Simulation summary

DFT-PBEsol run on antifluorite Li2Te, biaxially strained by -0.5% in the (001) plane finished: lowest zone-centre optic mode frequency (negative when imaginary) = 261.8 1/cm, mean electronic dielectric constant ε∞ = 5.078, directionally averaged long-wavelength refractive index = 2.253, double refraction (ne − no) = 0.004
PET-OMat-S (machine-learned potential) run on CdSnZn2Te4 in C2/m, +3% biaxial strain in the (010) plane, other dimensions held finished: lowest zone-centre optic mode frequency (negative when imaginary) = -51.39 1/cm
GFN1-xTB (tight binding) run on cubic BAs, uniaxially strained by +0.8% along [110] finished: lowest zone-centre optic mode frequency (negative when imaginary) = 693.7 1/cm
SevenNet-l3i5 (machine-learned potential) run on B11 TiCu, biaxially strained by +3% in the (110) plane finished: lowest zone-centre optic mode frequency (negative when imaginary) = 134.7 1/cm
DFT-HSE06 run on ZnMoO4 in I41/a, at 4 GPa finished: lowest zone-centre optic mode frequency (negative when imaginary) = -41.78 1/cm
SevenNet-l3i5 (machine-learned potential) run on Ru2MnGa in Fm-3m, cell parameters taken from Co2MnGa finished: lowest zone-centre optic mode frequency (negative when imaginary) = 139.5 1/cm
PET-MAD-S 1.6 (machine-learned potential) run on Al3PAs2 in I-4m2 finished: lowest zone-centre optic mode frequency (negative when imaginary) = 97.35 1/cm
PET-OMat-S (machine-learned potential) run on Y4ZnAl in P4/mmm finished: lowest zone-centre optic mode frequency (negative when imaginary) = 67.86 1/cm
DFT-r2SCAN run on BaSiO3 in R-3m, -1.2% biaxial strain in the (11-20) plane finished: lowest zone-centre optic mode frequency (negative when imaginary) = 117.9 1/cm, mean electronic dielectric constant ε∞ = 3.672, directionally averaged long-wavelength refractive index = 1.916 [observed: unstrained BaSiO3 (P212121): refractive index 1.67]
DFT-r2SCAN run on Cu3Sc3SeS5 in P31m, cell parameters taken from Cu3Al3SeS5 finished: lowest zone-centre optic mode frequency (negative when imaginary) = -43.15 1/cm
DFT-PBEsol run on hcp Hf, +1% biaxial (10-10) strain at constant perpendicular cell length finished: lowest zone-centre optic mode frequency (negative when imaginary) = 78.04 1/cm, electron-phonon coupling strength λ = 0.414, mean free path le of conduction electrons at room temperature = 4.892 nm [observed: unstrained Hf (P63/mmc): electron–phonon coupling constant 0.34 (by McMillan's formula, from Tc and Debye temperature, mu* = 0.13)]
DFT-PBEsol run on MgWSe4 in P2/c finished: lowest zone-centre optic mode frequency (negative when imaginary) = 33.21 1/cm